Compound; Symmetry; System; Method; Remark; Result
hydroxylated m-ZrO2(-111), bridging OH coverage 4.5 nm⁻²; -; "reaction [C4H10O3P]H* + Hf(NMe2)4 → [C4H10O3P]Hf(NMe2)3* + HNMe2 (Hf(NMe2)4 = tetrakis(dimethylamido)hafnium) at a full inhibitor layer of butylphosphonic acid (bound by BuPO3H2 + OH* → PC4H10O3* + H2O; 4.5 per nm²), 1.33 nm² cell"; r2SCAN+rVV10; "an unconfirmed saddle; the reference layer relaxed to a lower form"; "q_Bader of the reacting O atom at the transition state -1.54 e; q_Bader of the reacting H atom at the transition state 0.50 e; q_Bader of the reacting Hf atom at the transition state 2.40 e; q_Bader of the reacting N atom at the transition state -1.23 e"
MgO:Be (rock salt, 3 Be_Mg in 16 f.u.); -; one quasi-random cell, stress-free, space group P1, pseudocubic axes a ≤ b ≤ c; PBEsol; the same calculation in PBEsol on the r2SCAN+rVV10 structure missed its lab check; "high-frequency dielectric constant along a 3.21; high-frequency dielectric constant along b 3.23; optical-frequency dielectric constant for E ∥ c 3.18"
Ru(cyclo-CCHCHCHCHCH)* → Ru* + cyclo-CCHCHCHCHCH* on Ru(0001); -; -; harmonic transition-state theory on r2SCAN+rVV10//rev-vdW-DF2; the same calculation in rev-vdW-DF2 missed its lab check on barriers; "log10 kf(200 °C) in s⁻¹ 8.5; log10 kf(300 °C) in s⁻¹ 9.3; log10 kf(400 °C) in s⁻¹ 9.8; log10 of the site-normalized backward rate constant in s⁻¹ at unit coverages, 300 °C 9.7"
WSi2; I4/mmm; V on W's site at the stacking fault on (110), with a shift of 1/4[1-11]; RPBE on r2SCAN geometries; not checked against measurements; E_seg at the site nearest the fault plane, negative for binding -0.187 eV